With DFT-r2SCAN, we obtain for a Zn atom (bonded to 4 O; 4.00 Å from the defect) at an O vacancy (charge +2; the missing O was bonded to 2 In and 1 Zn; nearest metals In at 2.2 Å, In at 2.4 Å, Zn at 2.6 Å, Zn at 3.7 Å and Zn at 3.7 Å) in InGaZnO<sub>4</sub> (amorphous, low density, 5.53 g/cm³) (remark: such values missed their lab check; a learned potential made the glass) an electric quadrupole interaction constant C_Q(⁶⁷Zn) of 27.8 MHz and a η (EFG) of 0.81.